Simulation summary

We ran r2SCAN+rVV10 with HSE06 band edges on a gold(111) (Fm-3m) contact to aluminum tetraoxycarbide (110) (Cmc2₁) (remark: this method failed a lab check: a barrier's change between two metals on one substrate) and found that its n-type barrier height is 3.01 eV and its p-type barrier height is 2.20 eV.

When Fm-3m PbSe(100) on P4/nmm SrTiN2(001) is calculated with r2SCAN+rVV10 with HSE06 band edges, the hole barrier from PbSe into SrTiN₂ is 0.0476 eV and the electron barrier from SrTiN₂ into PbSe is -1.56 eV.

We ran r2SCAN+rVV10 on the magnesium(0001) (P6₃/mmc)/BaAu₂P₄(001) (Fddd) interface, coincidence cell 3 and found that its shortest distance across the interface is 2.58 Å.

When the HfW₂(111) (Fd-3m)/molybdenum disilicide (110) (I4/mmm) interface is calculated with r2SCAN+rVV10, the work of separation is 4.90 J m⁻², the shortest distance across the interface is 2.61 Å and the Φ(HfW₂) − Φ(MoSi₂) is 1.12 eV.

We ran r2SCAN+rVV10 on the protactinium pentachloride (11-1) (C2/c)/calcium fluoride (111) (Fm-3m) interface and found that its work of separation is 0.338 J m⁻², its shortest distance across the interface is 2.22 Å and its interface dipole is 1.62 eV.

When the Ba₃SnO(110) (Pm-3m)/Ti₃B₄(001) (Immm) interface is calculated with r2SCAN+rVV10, the work of separation is 0.964 J m⁻², the shortest distance across the interface is 2.70 Å and the Φ(Ba₃SnO) − Φ(Ti₃B₄) is -2.13 eV.

We ran r2SCAN+rVV10 with HSE06 band edges on an Y₂MoO₆(100) (C2/c)/CZTS(100) (I-4) heterostructure and found that its hole barrier from Y₂MoO₆ into Cu₂ZnSnS₄ is -1.64 eV and its electron barrier from Cu₂ZnSnS₄ into Y₂MoO₆ is 0.359 eV.

We ran r2SCAN+rVV10 on Fm-3m ThP(100) on Pnma NiSi(011) and found that its work of separation is 2.08 J m⁻², its shortest distance across the interface is 2.31 Å and its Φ(ThP) − Φ(NiSi) is -1.86 eV.